Crystal, Symmetry, Case, Functional, Result
TaNbN2(11-20), P-6m2, t_film = 8.9 Å, DFT (PBE), mean nearest-neighbour (NN) spacing 2.118 angstrom; film thickness (nucleus to nucleus) 7.407 angstrom; minimum distance between any two atoms 2.017 angstrom
LaCo2B2(100), I4/mmm, t_film = 7.1 Å, DFT (PBEsol), mean nearest-neighbour (NN) spacing 2.115 angstrom; film thickness (nucleus to nucleus) 5.510 angstrom; minimum distance between any two atoms 1.907 angstrom
Fe2CoPd(110), P4/mmm, t_film = 7.8 Å, DFT (PBE), mean nearest-neighbour (NN) spacing 2.467 angstrom; film thickness (nucleus to nucleus) 5.908 angstrom; minimum distance between any two atoms 2.391 angstrom
WC-type NbN(11-20), P-6m2, t_film = 5.9 Å, DFT (PBE), mean nearest-neighbour (NN) spacing 2.119 angstrom; film thickness (nucleus to nucleus) 4.234 angstrom; minimum distance between any two atoms 2.057 angstrom
AgCu2AuSn2(100), I4mm, t_film = 6.2 Å, DFT (PBEsol), mean nearest-neighbour (NN) spacing 2.634 angstrom; film thickness (nucleus to nucleus) 4.180 angstrom; minimum distance between any two atoms 2.574 angstrom
NiAs-type CrTe(11-20), P63/mmc, t_film = 6.1 Å, DFT (PBEsol), mean nearest-neighbour (NN) spacing 2.695 angstrom; film thickness (nucleus to nucleus) 4.164 angstrom; minimum distance between any two atoms 2.680 angstrom
SiC2(11-20), P-3m1, t_film = 8.7 Å, DFT (PBEsol), mean nearest-neighbour (NN) spacing 1.606 angstrom; film thickness (nucleus to nucleus) 7.487 angstrom; minimum distance between any two atoms 1.399 angstrom
Y2ScInN4, Cm, "(010) surface, 8.4 Å film", DFT (PBE), mean nearest-neighbour (NN) spacing 2.195 angstrom; film thickness (nucleus to nucleus) 6.836 angstrom; minimum distance between any two atoms 2.022 angstrom
PdBiSb(010), P-1, t_film = 10.9 Å, DFT (PBE), mean nearest-neighbour (NN) spacing 2.767 angstrom; film thickness (nucleus to nucleus) 8.595 angstrom; minimum distance between any two atoms 2.712 angstrom
Ni2GaAs, Pmn21, "(100) surface, 5.1 Å film", DFT (PBEsol), mean nearest-neighbour (NN) spacing 2.311 angstrom; film thickness (nucleus to nucleus) 3.565 angstrom; minimum distance between any two atoms 2.294 angstrom
In3Te4, R-3m, "sheet, 2 layers", PBE+D3(BJ), mean nearest-neighbour (NN) spacing 2.942 angstrom; z_max − z_min of the atomic positions 23.82 angstrom
PtGe4, P4/nbm, "(101) surface, 3.8 Å film", DFT (PBEsol), mean nearest-neighbour (NN) spacing 2.503 angstrom; film thickness (nucleus to nucleus) 2.979 angstrom; minimum distance between any two atoms 2.464 angstrom
PtGe2(010), Pnnm, t_film = 9.3 Å, DFT (PBEsol), mean nearest-neighbour (NN) spacing 2.477 angstrom; film thickness (nucleus to nucleus) 7.801 angstrom; minimum distance between any two atoms 2.442 angstrom
TiMoAl4, P2/m, "(100) surface, 18.3 Å film", DFT (PBE), mean nearest-neighbour (NN) spacing 2.669 angstrom; film thickness (nucleus to nucleus) 16.58 angstrom; minimum distance between any two atoms 2.614 angstrom
Ta3MoCo2(110), Fmm2, t_film = 4.3 Å, DFT (PBE), mean nearest-neighbour (NN) spacing 2.494 angstrom; film thickness (nucleus to nucleus) 2.949 angstrom; minimum distance between any two atoms 2.463 angstrom
TaSnSe4, P2/m, "atomically thin sheet, 2-layer-thick film", PBE+D3(BJ), mean nearest-neighbour (NN) spacing 2.609 angstrom; z_max − z_min of the atomic positions 9.104 angstrom; mean layer spacing 5.942 angstrom